With r2SCAN+U, we obtain for MgMnAu₂O₆ (C2/c, No. 15) an elastic stiffness C44 of 53.0 GPa, an elastic stiffness C55 of 113 GPa, an elastic stiffness C66 of 47.6 GPa, an elastic stiffness C15 of -17.9 GPa, an elastic stiffness C25 of -25.4 GPa and an elastic stiffness C35 of -0.6 GPa.
Calculations on Fr₃K(SeO₃)₂ (P3̄m1, No. 164) with DFT-r2SCAN yield a K 3p electron count per atom (filled states) of 6.0, an occupied K 3p band center relative to the valence band maximum of -12.11 eV, a Se 4p electron count per atom (filled states) of 2.2, an occupied Se 4p band center relative to the valence band maximum of -4.38 eV, an O 2p electron count per atom (filled states) of 5.0 and an occupied O 2p band center relative to the valence band maximum of -1.93 eV.
Calculations on Na₃Ba₃As₂P (P6̄2m, No. 189) with r2SCAN+rVV10 yield a distance between the nearest sodium and phosphorus atoms of 3.05 Å, a distance between the nearest sodium and arsenic atoms of 3.12 Å and a distance between the nearest barium and phosphorus atoms of 3.28 Å.
With r2SCAN+rVV10, we obtain for Y[B(OH)₄](SO₄)·2H₂O (P1̄, No. 2) an Y 4d electron count per atom (filled states) of 1.1, an occupied Y 4d band center relative to the valence band maximum of -3.55 eV, a H 1s electron count per atom (filled states) of 0.4, an occupied H 1s band center relative to the valence band maximum of -6.45 eV, a B 2p electron count per atom (filled states) of 1.1 and an occupied B 2p band center relative to the valence band maximum of -5.09 eV.
Calculations on K₂Ni₃Se₄ (Fddd, No. 70) with r2SCAN shifted to the HSE06 gap yield a refractive index along the a axis at 589 nm of 3.05, a refractive index for 589 nm light polarised parallel to the b-axis of 3.05 and a refractive index along the c axis at 589 nm of 3.28.
Calculations on HfNiSb (P6̄m2, No. 187) with DFT-r2SCAN yield a hafnium 5d density of states at the Fermi energy per eV per hafnium atom of 1.17, a nickel 3d density of states at the Fermi energy per eV per nickel atom of 0.59, an antimony 5s density of states at the Fermi energy per eV per antimony atom of 0.015 and an antimony 5p density of states at the Fermi energy per eV per antimony atom of 0.11.
Calculations on K₂NaMoF₆ (Fm3̄m, No. 225) with GW (G₀W₀@r2SCAN) yield a calculated energy band gap of 6.19 eV.
With DFT-HSE06, we obtain for CsHS2O6F2 (C2/c) a calculated lowest direct bandgap of 7.82 eV and a calculated Eg^SOC of 7.81 eV.
With DFT-r2SCAN, we obtain for Sr₃Au₄In₄ (Immm, No. 71) a G-modulus of 22.9 GPa, a Young's modulus of 60.9 GPa, a ν of 0.33, a mass per unit volume of 8.93 g/cc, an incompressibility K of 60.1 GPa and a universal elastic anisotropy index of 1.1.
Calculations on LaIrSe₃ (Pnma, No. 62) with DFT-r2SCAN yield an energy above hull (E_hull) of 26 meV/atom, an atomization energy per atom of 5.06 eV per atom, a mass per unit volume of 8.42 g/cc and an E_form (SOC) of -1.331 eV per atom.
Calculations on Tl₃La₂CeTe₆ (C2/m, No. 12) with r2SCAN+rVV10 yield an effective electron mass at 3° to the a direction of 11 mₑ, an electron m* (∥ b) of 12 mₑ and an effective mass of electrons at an angle of 3° to the normal of the ab plane of 33 mₑ.
With DFT-r2SCAN, we obtain for HfZrFe2 (Fm-3m) (remark: metallic, and in good metals electrons carry most of the heat) a Pugh's ratio B/G of 1.97, a P-wave velocity VP of 4.82 km s⁻¹, a transverse wave speed cT of 2.65 km s⁻¹, an average acoustic velocity of 2.96 km s⁻¹, a Debye temperature of 351 K and a glass limit of κ_lat of 0.90 W m⁻¹ K⁻¹.
With DFT-r2SCAN, we obtain for ScTi2TaN4 (P2/m) an EFG tensor eigenvalue Vzz for Sc of -0.28 ×10²¹ V/m², a scandium electric field gradient (EFG) asymmetry parameter of 0.44, an unsigned quadrupole coupling constant (QCC) of Sc of 1.48 MHz, a highest pure quadrupole resonance frequency of scandium of 0.311 MHz, an EFG tensor eigenvalue Vzz for Ta of -4.58 ×10²¹ V/m² and a tantalum electric field gradient (EFG) asymmetry parameter of 0.44.
With DFT-r2SCAN, we obtain for La₃NiGa₃Ge₂ (P6̄2m, No. 189) an elastic stiffness C11 of 88.0 GPa, an elastic stiffness C12 of 61.4 GPa, an elastic stiffness C13 of 54.1 GPa, an elastic stiffness C33 of 147 GPa and an elastic stiffness C44 of 63.4 GPa.
With r2SCAN shifted to the HSE06 gap + SOC, we obtain for SrPb₂Br₆·5H₂O (C2/c, No. 15) a refractive index for 589 nm light polarised parallel to the b-axis of 2.05, a principal refractive index at 589 nm (axis close to the bc-plane normal) of 2.07 and an index of refraction at 589 nm for light polarized 6° from the c-axis of 2.09.
With DFT-r2SCAN, we obtain for Y₃PdCu₂ (Cmmm, No. 65) an elastic stiffness C11 of 125 GPa, an elastic stiffness C12 of 58.8 GPa, an elastic stiffness C13 of 57.8 GPa, an elastic stiffness C22 of 127 GPa, an elastic stiffness C23 of 57.7 GPa and an elastic stiffness C33 of 129 GPa.
Calculations on TiTa₃B₄ (Pmm2, No. 25) with DFT-r2SCAN yield a density of states at the Fermi level with spin-orbit coupling of 0.22 per eV per atom and a cohesive energy with SOC of 7.40 eV per atom.
With r2SCAN+rVV10, we obtain for Y₃PtTe (P2₁/m, No. 11) a density of states at the Fermi level with spin-orbit coupling of 0.60 per eV per atom.
With r2SCAN+U, we obtain for CuFeP₂O₇ (P1, No. 1) a Pugh's ratio B/G of 2.47, a P-wave velocity VP of 6.62 km s⁻¹, a transverse wave speed cT of 3.40 km s⁻¹, an average acoustic velocity of 3.81 km s⁻¹, a Debye temperature of 510 K and a glass limit of κ_lat of 1.5 W m⁻¹ K⁻¹.
With DFT-r2SCAN, we obtain for Mg₂In₆Sn (P1̄, No. 2) a formation enthalpy of -0.05 eV per atom.
With r2SCAN+rVV10, we obtain for C5H15NO7P2 (P-1) an elastic stiffness C24 of 1.9 GPa, an elastic stiffness C25 of -1.0 GPa, an elastic stiffness C26 of -2.7 GPa, an elastic stiffness C34 of -3.1 GPa, an elastic stiffness C35 of -0.8 GPa and an elastic stiffness C36 of 2.3 GPa.
With r2SCAN shifted to the HSE06 gap, we obtain for ZnO (Pnma, No. 62) a refractive index along the a axis at 589 nm of 2.04, a refractive index for 589 nm light polarised parallel to the b-axis of 2.04 and a refractive index along the c axis at 589 nm of 1.98. When ZnO (P63mc) is measured, the refractive index is 1.94 (single crystal, in the basal plane, typical value). When ZnO (zincite, P63mc) is measured, the refractive index is 2.02 (at 589 nm, along c).
With DFT-HSE06, we obtain for PtTi₂Se₆ (C2/m, No. 12) a calculated lowest direct bandgap of 0.26 eV, a calculated Eg^SOC of 0.14 eV and a calculated smallest direct gap including spin–orbit coupling (SOC) of 0.17 eV.
With DFT-r2SCAN, we obtain for YV₆Sn₄ (R3̄m, No. 166) a Drude plasma frequency of 2.27 eV, an rms band velocity at the Fermi level of 2.96 ×10⁵ m/s, a ρλ of 29.9 ×10⁻¹⁶ Ω m², a smallest intraband plasma frequency of 1.68 eV, a ħω_p (max) of 2.52 eV and an electrical resistivity times electron mean free path (ρ·λ) for transport along the best axis of 25.0 ×10⁻¹⁶ Ω m².